DFT results

[rev-vdW-DF2] CH3 adsorbate on the CoAl(110) slab with mixed Al–Co termination and a pre-existing adlayer of 3.3 PF3 units per nm², slab area 0.91 × 10⁻¹⁴ cm² per cell: minimum bond length from adsorbed-species carbon to surface cobalt = 2.17 Å, minimum bond length from adsorbed-species carbon to surface aluminum = 2.18 Å, maximum C-H bond length within the adsorbate = 1.12 Å